Computed values

MnFe3Si8 [No. 123], (001) face, Si-terminated, with Fe, Si, Si, Fe, Si, Si and Mn beneath | DFT-r2SCAN | E_vac − EF: 5.6 eV
HoCuS2 [No. 62], Ho self-interstitial | DFT-HSE06 (remark: 4f levels left out) | (2+/3+) charge transition level above the VBM: 1.59 eV | (2+/3+) charge transition level below the CBM: 1.04 eV | (1+/2+) charge transition level above the VBM: 2.01 eV | (1+/2+) charge transition level below the CBM: 0.62 eV
double perovskite Ba2InNbO6, K substituting for Ba, Δμ at the growth limit of lowest defect ΔHf | r2SCAN with HSE06 band edges | defect formation energy of the +1 charge state for EF at the valence band edge: 1.20 eV | defect formation energy of the 0 charge state for EF at the valence band edge: 1.49 eV | defect formation energy of the -1 charge state for EF at the valence band edge: 2.10 eV
TiMoC2 [No. 166], (10-11) face, terminated by half a layer of C, with Mo beneath and, on the other side, terminated by half a layer of C, with Ti beneath | DFT-r2SCAN | mean E_surf: 2.53 J m⁻² | mean direction-averaged surface stress (tensile positive): 0.7 N/m
Li2SnSe3 [No. 9], Sb substituting for Sn | DD-RSH-CAM | (0/1+) charge transition level above the VBM: 1.74 eV | (0/1+) charge transition level below the CBM: 1.14 eV | (1-/0) charge transition level above the VBM: 2.12 eV | (1-/0) charge transition level below the CBM: 0.76 eV
K3OI [Pm-3m], F on O's site | DFT-HSE06 | (0/1+) charge transition level above the VBM: 2.30 eV | (0/1+) charge transition level below the CBM: 0.08 eV
luzonite-type InGa3P4 [No. 215], vacancy on the In sublattice, Δμ at the growth limit of lowest defect ΔHf | r2SCAN with HSE06 band edges (remark: further charges may be stable) | formation energy with the Fermi level at midgap: 3.16 eV
GaAl3N4 [No. 6], N self-interstitial | r2SCAN with HSE06 band edges | (1-/0) charge transition level above the VBM: 2.80 eV | (1-/0) charge transition level below the CBM: 2.13 eV
CsLiCN2 [No. 13], vacancy on the N sublattice | r2SCAN with HSE06 band edges | ZPL position for hole capture by a center of charge 0: 3.21 eV | relaxation energy E_rel (hole capture, initial charge 0): 1.06 eV | average vibrational quantum for hole capture by a center of charge 0: 56 meV | classical barrier ΔEb for non-radiative hole capture in the 0 charge state: 1.08 eV | luminescence peak if a centre of charge 0 captures a hole radiatively: 2.14 eV | luminescence band width at 300 K for capture of a hole by the defect with charge 0: 0.64 eV
Li4Ca(BO3)2 [Pnnm], Ca on Li's site, site 4g at 0.17 0.45 0 | r2SCAN with HSE06 band edges | ZPL position for hole capture by a center of charge 0: 5.64 eV | relaxation energy E_rel (hole capture, initial charge 0): 1.72 eV | average vibrational quantum for hole capture by a center of charge 0: 95 meV | lower bound on the Huang–Rhys factor S for hole capture in charge state 0: 18.2 | classical barrier ΔEb for non-radiative hole capture in the 0 charge state: 2.23 eV | luminescence peak if a centre of charge 0 captures a hole radiatively: 3.92 eV
Cu3(AsO4)2 [No. 2], (100) face, terminated by half a layer of Cu, with O, O, Cu, O and As beneath | DFT-r2SCAN | occupied surface-state energy relative to the VBM: 0.11 eV | empty surface state depth below EC: 0.65 eV | half the trace of the surface stress tensor (tensile positive): 0.5 N/m
Bi5O7(NO3) [No. 14], vacancy on the Bi sublattice, Wyckoff position 4e at (0.3, 0.56, 0.41), chemical potentials fixed by the host's decomposition products | r2SCAN with HSE06 band edges | formation energy with the Fermi level at midgap: 1.80 eV
KClO3 [No. 62], (010) face, O-terminated, with KClO beneath | DFT-r2SCAN | vertical relaxation of surface oxygen (negative towards the centre of the slab): -0.09 Å
BiIn3S4 [No. 9], In-on-Bi antisite defect, Δμ at the growth limit of lowest defect ΔHf | r2SCAN+rVV10 with HSE06 band edges | formation energy with the Fermi level at midgap: -0.67 eV
HfO2 [Pca21], Al on Hf's site next to Zr on Hf's site | DFT-HSE06 (remark: the host may rearrange around Al_Hf(+1)) | association energy for Al_Hf[1+] + Zr_Hf[0] ⇌ (Al_Hf-Zr_Hf)[1+] (isolated defects minus complex): 0.01 eV
YWN3 [No. 11], (10-1) face, N-terminated, with Y beneath | DFT-r2SCAN | occupied surface-state energy relative to the VBM: 0.15 eV | half the trace of the surface stress tensor (tensile positive): -0.8 N/m